Simulation summary

DFT-PBEsol run on MnPt2Cu6 (C2/m), (100) surface, 15.8 Å film (remark: not the ground state) finished: vacuum work function = 4.4 eV
DFT-PBEsol run on orthorhombic ZrHf2O (No. 52), (100) slab, 8.3 Å slab finished: vacuum work function = 3.5 eV
DFT-PBEsol run on Ti3In (Fm-3m), (110) surface, 9.3 Å film (remark: doubtful: the cells may differ in a second way, such as a distortion that only some of them made, so their differences needn't come from the stated change) finished: vacuum work function = 3.9 eV
r2SCAN+D3(BJ)-ATM run on trigonal Ag3Pd2Mg4 (No. 164), (10-10) slab, 15.6 Å slab finished: vacuum work function = 4.0 eV
HSE12s run on monoclinic AlAgSr2 (No. 11), (010) slab, 9.3 Å slab finished: vacuum work function = 2.8 eV
DFT-HSE06 run on WRh2Co, (100) film, about 8 Å thick ({0001} on the underlying hexagonal axes), with Mo for the outermost Co (remark: doubtful) finished: vacuum work function = 5.3 eV
r2SCAN+D3(BJ) run on monoclinic AgGeSeS2 (No. 12), ultrathin sheet, 1-layer finished: vacuum work function = 5.7 eV
DFT-r2SCAN run on PdCu8 (I4/mmm), (100) surface, 15.3 Å film finished: vacuum work function = 4.4 eV
DFT (LDA) run on orthorhombic Ti5Te (No. 65), (100) slab, 4.0 Å slab finished: vacuum work function = 3.9 eV
DFT-HSE06 run on AlSr, film with its surfaces parallel to the (11-20) planes, approximately 9 Å thick finished: vacuum work function = 3.2 eV
HISS run on Sc4HfAl2 (R-3m), (11-20) surface, 9.6 Å film finished: vacuum work function = 3.6 eV
DFT-r2SCAN run on trigonal In2V3HfC2 (No. 156), (11-20) slab, 7.6 Å slab finished: vacuum work function = 3.7 eV
DFT-HSE06 run on rhombohedral Ni2IrLa (No. 160), (11-20) slab, 4.2 Å slab (remark: doubtful) finished: vacuum work function = 3.9 eV
DFT-PBEsol run on tetragonal Fe2ErSi2 (No. 139), (100) slab, 7.8 Å slab finished: vacuum work function = 4.2 eV
DFT-r2SCAN run on monoclinic Cu3Pd2Y2 (No. 12), (001) slab, 11.8 Å slab finished: vacuum work function = 4.1 eV
DFT-r2SCAN run on monoclinic In3AuSr2 (No. 8), (010) slab, 7.3 Å slab finished: vacuum work function = 3.6 eV
r2SCAN+rVV10 run on hexagonal NiCo2Ir (No. 187), (11-20) slab, 6.5 Å slab finished: vacuum work function = 4.6 eV
DFT-HSE06 run on Y2Pt2In3 (C2/m), (100) surface, 9.5 Å film finished: vacuum work function = 3.7 eV
DFT-r2SCAN run on In4GaTe3Se2 (R3m), (010) surface, 6.3 Å film finished: vacuum work function = 4.3 eV
HSEsol run on orthorhombic Al5Pd2Ba (No. 71), (010) slab, 11.0 Å slab finished: vacuum work function = 3.5 eV
DFT-HSE06 run on NbRh2Al, (110) film, about 8 Å thick, with Sn for the outermost Al finished: vacuum work function = 4.4 eV
DFT-r2SCAN run on tetragonal SnSc2O2 (No. 139), (100) slab, 5.3 Å slab finished: vacuum work function = 3.5 eV
HSE12 run on orthorhombic CoTa5 (No. 65), (010) slab, 13.3 Å slab finished: vacuum work function = 4.8 eV
HISS run on LaPdIn2, (001) film, about 11 Å thick, with Sn for the outermost In finished: vacuum work function = 4.4 eV